Computed values

Calculations on Ba_{Al} in Al7BN8 (Cm, #8) (atomically ordered alloy, substitution at the 4b Wyckoff site, 4 neighbouring N atoms, average site–N distance 1.90 Å) with r²SCAN (remark: the spin is unsure) yield a unpaired electrons (charge +2) of 1 and a local moment on the Ba atom (charge +2, in its PAW sphere) of 0.01 μB. With DD-r2SCAN, we obtain for Re_{Al} in wurtzite aluminium nitride (total magnetization (μB): 1 for q = -1, 0 for q = -2, metastable minimum for q = -1) (remark: a lower electronic state was found; such values missed their lab check) an emission width at 0 K (hole capture at charge -2) of 0.47 eV. Calculations on a C atom (in a molecule with no bond to the surface; bonded to 3 H and C; one of 4 alike) of intact adsorbed Si(OEt)4 on β-Si3N4(0001) (6.0 NH2/nm², 6.0 NH/nm²) (adsorbed at an areal density of 0.67/nm²) with PBEsol ΔSCF on r2SCAN+rVV10 geometries (remark: its lab check passed, but had no case like this) yield a core-level C 1s binding energy (from the vacuum level of the adsorbate-free surface, calibrated to one measured line) of 289.73 eV. With ωB97M-V/SMD//B3LYP-D4, we obtain for the first intermediate in the aqueous cleavage of the Si-Si bond of Si(OH)F-Si on an edge of a ten-atom cage cut from silicon and capped with H, as on a (100) face (a cluster model of silicon) by water (helped by NH3) (3 further explicit waters, etchant at 1 mol/L, associative path; at this point: adduct) a Si-Si Wiberg bond order (bond to the leaving group) of 0.86, an intrinsic atomic orbital charge on the central Si of 1.26 e and an intrinsic atomic orbital charge on the leaving Si of -0.05 e. Calculations on the reaction Ru(dmbd)(CO)3* → Ru(dmbd)(CO)2* + CO* on Al-terminated RuAl(100) precovered with 6.2 CH3 per nm² (1.61 nm² cell, dmbd: 2,3-dimethylbutadiene) with harmonic transition-state theory on RPBE//rev-vdW-DF2 (remark: the barrier may be too high, as the path starts above the reactants' lowest state; a lower path may have been missed; DFT didn't follow the whole path; may be too fast, as any rise to the separated fragments isn't counted; the reactant is unbound in this method, so this means little) yield a log10 of the forward rate constant in s⁻¹ (200 °C) of -18.9, a log10 of the forward rate constant in s⁻¹ (300 °C) of -13.7 and a log10 of the forward rate constant in s⁻¹ (400 °C) of -10.0. With harmonic transition-state theory on optB88-vdW//rev-vdW-DF2, we obtain for the elementary step CH2C(O)O* + O* → CHC(O)O* + OH* on Pt(111) (remark: the same calculation in rev-vdW-DF2 missed its lab check on barriers) a log10 of the forward rate constant in s⁻¹ (200 °C, per site at unit coverages) of 0.9, a log10 of the forward rate constant in s⁻¹ (300 °C, per site at unit coverages) of 3.1, a log10 of the forward rate constant in s⁻¹ (400 °C, per site at unit coverages) of 4.6 and a log10 of the backward rate constant in s⁻¹ (300 °C, per site at unit coverages) of 2.5. With r2SCAN-D4//ωB97X-D3(BJ), we obtain for gas-phase Cl-atom elimination from NbCl5(thf), leaving NbCl4(thf) (thf: tetrahydrofuran) (remark: not checked against measurements) a bond dissociation energy at 0 K of 3.13 eV. Calculations on the Sn_{Si}-Cr_{i} complex in elemental silicon-I (charge +1, spin 5/2, about C2v symmetry, nucleus: Si with 4 Si at 2.34 to 2.36 Å, 4.54 Å from the atom with the most spin, mean of 4 alike) with PBEsol on HSE06 geometries yield a net spin on the atom (in its Voronoi cell) of 0.012 electrons. Calculations on a C atom (in C7H5CoO2; bonded to O and Co, and to N of the surface) of reacted CoCp(CO)2 (turned into C7H7CoNO2 (with NH2 from the slab, on Hf)) on aminated monoclinic HfO2(001) with 3.8 × 10¹⁴ cm⁻² bridging NH2 and 3.8 × 10¹⁴ cm⁻² bridging OH (adsorbed at an areal density of 0.95/nm²) with r2SCAN ΔSCF on r2SCAN+rVV10 geometries (remark: not checked against measurements; the surface is metastable, as it has a lower form; other products may be lower; less sure, as electrons probably drifted into a level that the hole pulls down) yield a core-level C 1s binding-energy shift (relative to C bonded to O and Co in gaseous CoCp(CO)2) of -1.31 eV and a final-state (screening) part of the C 1s shift (relative to C bonded to O and Co in gaseous CoCp(CO)2) of -1.50 eV. With G₀W₀@r2SCAN + r2SCAN relaxation energies, we obtain for Zn_{i} in luzonite Ga3AlAs4 (chemically ordered alloy) (remark: a lower state may be missing; the guest may have taken a host atom's site; not converged with the cell's size; not checked against measurements) a transition level above valence band (+2/0) of 0.86 eV. Calculations on the aqueous cleavage of the Si-H bond of Si(SiH3)(OH)2-H (a cluster model of silicon) by water (helped by NH3) (3 further explicit waters, etchant at 1 mol/L, associative path) with ωB97M-V/C-PCM//B3LYP-D4 (remark: this method missed its lab check) yield a Gibbs energy barrier at 25 °C (largest rise from the reactants or any minimum reached first) of 71.2 kJ/mol and a log10 of the Eyring rate per bond in s⁻¹ (25 °C, 1 mol/L of etchant) of 0.3. With HSE, we obtain for the Ta_{Zr}-Y_{Zr} complex in monoclinic zirconium oxide (charge -1, spin 1/2, about C1 symmetry, nucleus: Ta with 7 O at 2.01 to 2.24 Å, part of the defect and with the most spin) (remark: transition-metal guests' couplings missed their lab check; much of the isotropic part may be the PAW potential's error; the PAW potential made test molecules' isotropic parts too large; the orbital term is left out, and may be large; the isotropic part lacks core polarization; in a test radical the isotropic part was over 25% off the all-electron value) a principal ¹⁸¹Ta hyperfine value (smallest in size) of -313 MHz, a principal ¹⁸¹Ta hyperfine value (middle in size) of -435 MHz and a principal ¹⁸¹Ta hyperfine value (largest in size) of -568 MHz. With LAK on r2SCAN geometries, we obtain for an O atom (bonded to 4 In; 3.08 Å from the defect) at an O vacancy holding one H (charge -1; as H on metal; the missing O was bonded to 2 In and 1 Ga; nearest metals In at 1.9 Å, In at 2.1 Å, Ga at 2.4 Å, Ga at 3.3 Å and Ga at 3.4 Å) in non-crystalline In–Ga–Zn oxide with [In]:[Ga]:[Zn] = 3:2:1 (remark: such values missed their lab check; a learned potential made the glass; it may ionize in a larger cell; metals trap two of the electrons, and in HSE06 such forms are almost never as stable as charge +1; the sign means little, as η is near 1) a quadrupole coupling C_Q of ¹⁷O of -1.33 MHz. Calculations on SiBr3N(CH3)2 adsorbed on Si-terminated ZrSi2(021) (axes c < a < b) with r2SCAN+rVV10//rev-vdW-DF2 (remark: the same calculation in rev-vdW-DF2 missed its lab check on binding energies) yield a harmonic free energy of adsorption at 10 Pa (200 °C) of 0.64 eV, a harmonic free energy of adsorption at 10 Pa (300 °C) of 0.93 eV and a harmonic free energy of adsorption at 10 Pa (400 °C) of 1.21 eV. Calculations on the reaction HCl(g) → HCl(surface, split or whole) on HCl-covered 4H-SiC(11-20) (3.7 HCl per nm², starting from the bare surface) (periodic surface cell, 1.07 nm² in area) with RPBE//r2SCAN+rVV10 (remark: r2SCAN+rVV10 missed its lab check on metals) yield a mean reaction energy (from zero up to this coverage) of -2.87 eV and a mean reaction energy (from 0.9 per nm² up to this coverage) of -2.90 eV. With transition-state theory on PBEsol with r2SCAN+rVV10's prefactor, we obtain for an individual Ti adatom at the Cu(111) B-step with triangular microfacets (remark: the same calculation in r2SCAN+rVV10 missed its lab check on barriers) a rate per path of hopping along the step's foot (25 °C) of 5.7e+08 s⁻¹, a rate per path of hopping along the step's foot (100 °C) of 3.2e+09 s⁻¹, a rate per path of hopping along the step's foot (250 °C) of 2.2e+10 s⁻¹ and a rate per path of hopping along the step's foot (400 °C) of 6.6e+10 s⁻¹.